W(NtBu)2(NMe2)2 adsorbed on hydroxylated bixbyite In2O3(111), with 3.4 bridging OH per nm², coverage 0.56 per nm², intact by r²SCAN+rVV10 (remark: a bond of the surface opens) => length of the shortest adsorbate-to-surface N-In bond 2.46 Å, length of the shortest adsorbate-to-surface W-O bond 2.09 Å, length of the shortest O-H···N H-bond, measured from the surface H atom to the acceptor 2.15 Å, largest Δr(W–N) upon adsorption 0.182 Å, largest Δr(C–N) upon adsorption 0.029 Å